Simulation summary

When TaNb3Mo4 in Pmmm is calculated with AM05 (remark: doubtful: it includes the strain energy of another functional's geometry), the ΔHf is -0.12 eV/atom.
We ran DFT (r2SCAN) on LiHfPtGa in F-43m (remark: doubtful: two programs disagree under PBEsol) and found that its electron effective mass is 1.73 m₀.
When Zr2CuZn in P4/mmm (using the Zr2AuZn cell parameters) is calculated with HSE12s, the calculated bandgap is 0.00 eV.
We ran DFT (PBEsol) on MgZn4SeS2Te2 in Cm and found that its largest normal-mode wavenumber at the simulation cell's Brillouin-zone center is 336.5 cm⁻¹ and its ΔE_mix vs. Cm MgZn4Se3Te2 and Cm MgZn4S3Te2 is -5.949 meV atom⁻¹.
When TaIr in I41/amd is calculated with DFT (r2SCAN), the a is 3.897 Å, the c-axis length is 8.385 Å, the D_calc is 19.46 g/cc and the nearest-neighbor distance averaged over all atoms is 2.756 Å.
When Zn5CdTe5Se in Cm is calculated with BLYP, the electron effective mass is 0.08 m₀.
We ran DFT (PBEsol) on Si2CGe in P-4m2 and found that its ΔHf is 0.24 eV/atom.
When CuPtSn8 in C222 is calculated with optPBE-vdW, the N(E) within ~0.2 eV of EF is 0.450 states/eV per atom.
We ran PET-OMat-S (machine-learned potential) on Ca2GeO4 (calcium orthogermanate) in Fddd and found that its shear modulus (VRH average) is 43.75 GPa, its E_Hill is 113.0 GPa, its Poisson's ratio νH in the Hill approximation is 0.291, its polycrystalline longitudinal elastic wave velocity vl is 6.458 km s⁻¹, its aggregate shear-wave velocity VS is 3.503 km s⁻¹ and its Debye temperature from elastic constants is 478.0 K.
When Cu7Al in P-6m2 is calculated with DFT (PBEsol), the volume is 11.6 Å³/atom.
When TaTi3Sb2P2 in P3m1 is calculated with DFT (PBEsol), the elastic constant C33 is 207.3 GPa, the elastic constant C44 is 128.9 GPa, the Poisson's ratio νH in the Hill approximation is 0.248, the polycrystalline longitudinal elastic wave velocity vl is 5.713 km s⁻¹, the aggregate shear-wave velocity VS is 3.305 km s⁻¹ and the Debye temperature from elastic constants is 419.6 K.
We ran PET-MAD-S 1.6 (machine-learned potential) on Sn2GeSi2 in R-3m (biaxially strained by +1.6% in the (0001) plane, cell otherwise fixed) and found that its E(ε) − E(0) is 5.392 meV atom⁻¹ and its ⟨σ∥⟩ (tension positive) is 2.004 GPa.
We ran DFT (r2SCAN) on Ag2ZnZrTe4 in I-4 and found that its electron effective mass is 0.51 m₀.
We ran hybrid DFT (HSE06) on SrPtGe3 in I4mm (uniaxially strained by +3.6% along [001], zero transverse strain) (remark: without LO-TO splitting) and found that its highest Γ-point phonon frequency is 205 cm⁻¹.
We ran DFT (PBEsol) on TaMoCo6 in P4/mmm and found that its volume is 11.3 Å³/atom.
We ran PET-OMat-S (machine-learned potential) on ZnGa2HfN4 in I-42m and found that its minimum optical phonon frequency ω_min at the Γ point (imaginary modes negative) is 152.9 cm⁻¹.
When NbCuNi6 in Cmmm (-1% biaxial strain parallel to (001)) is calculated with DFT (PBEsol), the N(E) within ~0.2 eV of EF is 1.038 states/eV per atom, the E(ε) − E(0) is 2.512 meV atom⁻¹ and the ⟨σ∥⟩ (tension positive) is -3.762 GPa.
We ran DFT (r2SCAN) on LaNiAs in P63/mmc and found that its D_calc is 7.345 g/cc, its nearest-neighbor distance averaged over all atoms is 2.653 Å, its a is 4.154 Å, its c-axis length is 8.248 Å and its average distance from the Ni site to its 3 nearest neighbors is 2.398 Å.
We ran r2SCAN+D3(BJ) on Rb2VCl3F in Immm (+0.8% uniaxial strain along [001]) (remark: not the ground state) and found that its volume is 24.8 Å³/atom.
When Sc2Se3 in Pnma (+4.5% biaxial strain in the (001) plane) is calculated with PBE0+SOC, the volume is 22.1 Å³/atom.
When MgScTiCSn in Pmmm (+1.5% axial strain in the [010] direction) is calculated with r2SCAN+rVV10, the volume is 16.9 Å³/atom.
We ran HSE12 on CaZn2Ga2 in Fmmm and found that its volume is 19.3 Å³/atom.
When AlGaTa2O8 in Cm is calculated with r2SCAN+D3(BJ), the average high-frequency dielectric constant is 3.795 and the polarization-averaged long-wavelength refractive index is 1.948.
When Hf2Nb2C3N in Pmmm is calculated with PET-OMAD-S (machine-learned potential), the shear modulus (VRH average) is 161.1 GPa, the E_Hill is 399.3 GPa, the Poisson's ratio νH in the Hill approximation is 0.239, the polycrystalline longitudinal elastic wave velocity vl is 6.619 km s⁻¹, the aggregate shear-wave velocity VS is 3.874 km s⁻¹ and the Debye temperature from elastic constants is 567.2 K.
We ran DFT (r2SCAN) on Ca2OSe in I-42d (remark: without LO-TO splitting) and found that its highest Γ-point phonon frequency is 431 cm⁻¹.
When SrInGe in C2/m is calculated with hybrid DFT (HSE06), the calculated bandgap is 0.00 eV.
When B3PAsSb in P3m1 is calculated with hybrid DFT (HSE06), the electron effective mass is 0.31 m₀.
We ran PET-MAD-S 1.6+D3(BJ) (machine-learned potential) on Al2BP2As in P3m1 (+1% biaxial strain parallel to (0001)) and found that its volume is 18.4 Å³/atom.
When ZnVO3 in Cmcm is calculated with DFT-LDA, the electron effective mass is 1.55 m₀.
When defect chalcopyrite CdAl2Te4 is calculated with DFT (r2SCAN) (remark: without LO-TO splitting), the highest Γ-point phonon frequency is 325 cm⁻¹.
When ScRhCuZn in F-43m is calculated with OFR2, the N(E) within ~0.2 eV of EF is 0.566 states/eV per atom and the mean Fermi speed is 5.144 10⁵ m/s.
We ran HISS on Au2In3Sb in P-4m2 and found that its calculated bandgap is 0.00 eV.